Computed values

## V$_6$Pb$_2$BaO$_{18}$ in C2, shear strain of +4.5% between the [001] and [010] directions
HSE06 results
minimum optical phonon frequency ω$_{min}$ at the Γ point (imaginary modes negative): 21.70 cm^-1

## Pd$_2$V$_2$C in R$\bar{3}$m
PBEsol results
minimum optical phonon frequency ω$_{min}$ at the Γ point (imaginary modes negative): 75.86 cm^-1
basal-plane ρ$_e$-ph at 300 K: 15.85 micro-ohm cm
phonon-limited resistivity along the c axis at 300 K: 70.42 micro-ohm cm
e-ph coupling constant: 0.561
electron MFP at 300 K: 4.369 nm

## SnHfS$_4$ in P2/m
rVV10 results
density of electronic states g(E) within roughly 0.4 eV on either side of the Fermi level: 0.161 states/eV per atom
largest normal-mode wavenumber at the simulation cell's Brillouin-zone center: 320.6 cm^-1

## NiPt$_2$Ru$_3$ in P4/mmm, under biaxial strain of -0.75% in the (100) plane
HSE06 results
density of electronic states g(E) within roughly 0.2 eV on either side of the Fermi level: 0.874 states/eV per atom
strain-induced change in total energy: 2.519 meV atom⁻¹
mean biaxial stress (tension positive): -3.903 GPa